Crystal & Space group & Case & Functional & Result \\
\hline
trigonal In$_{3}$Sb$_{2}$ & P-3m1, #164 & - & PET-OMat-S (machine-learned potential) & volume per atom 32 A^3/atom \\
triclinic Ca$_{2}$Rh$_{2}$As & P-1, #2 & P-on-As substitution, site fraction 1/6 & r2SCAN meta-GGA & a 5.616 Å; b-axis lattice constant 5.616 Å; lattice parameter c 7.530 Å; avg. dopant–NN distance (4 neighbors) 2.317 Å; ΔV/V (per-atom volumes) -0.508 % \\